DFT results

Calculations on C17H17NO4Zn (C2) with r²SCAN+rVV10 yield an elastic constant (C46) of 0.9 GPa.
With r²SCAN+rVV10, we obtain for m-tantalum trisulphide an elastic constant (C46) of 14.5 GPa.
Calculations on Sr₂IrO₈H₈ (P2₁/c, #14) with r2SCAN yield an elastic constant (C11) of 100 GPa, an elastic constant (C12) of 39.7 GPa, an elastic constant (C13) of 39.1 GPa, an elastic constant (C22) of 99.2 GPa, an elastic constant (C23) of 43.7 GPa and an elastic constant (C33) of 99.9 GPa.
Calculations on NaMg3AlMo5O20 (P-1) with r2SCAN yield an elastic constant (C45) of 1.0 GPa, an elastic constant (C46) of -1.4 GPa and an elastic constant (C56) of -2.2 GPa.